Simulation summary

| compound | symmetry | system | theory | remark | result |
|---|---|---|---|---|---|
| In4PAsSb2 | P3m1 | (11-20) surface, 11.0 Å film | optB88-vdW | doubtful: it includes the strain energy of another functional's geometry | specific surface energy 0.42 J/m^2 |
| tetragonal ScZr5Zn4 | P4/mmm | - | r²SCAN | - | density of states within about 0.2 eV of the Fermi energy 0.654 states/eV per atom |